Computed values

orthorhombic Ag2AsS3 [Imm2] by PET-OMat-S (machine-learned potential) (remark: without LO-TO splitting) -> maximum zone-center phonon frequency (no LO-TO splitting) 347 cm^-1
trigonal ScAgSe2 [P3m1] by SevenNet-0 (machine-learned potential) -> average volume per atom 24.4 Å³ per atom
rhombohedral CdHgBe5S7 [R3m] by DFT-PBEsol -> static dielectric constant κ 10.1
triclinic WCu [P-1] by DFT-PBEsol -> calculated electronic band gap 0.00 eV